Calculated properties

Crystal; Case; Theory; Zero-point energy [eV]
gaseous SiH3(NSi2H6); name: trisilylamine (TSA); ωB97X-D3(BJ); 2.271